Ag6N2O6SeS (R3) by r²SCAN+rVV10 -> mixing enthalpy with respect to R3c Ag3NO3Se and R3c Ag3NO3S 1.886 meV atom⁻¹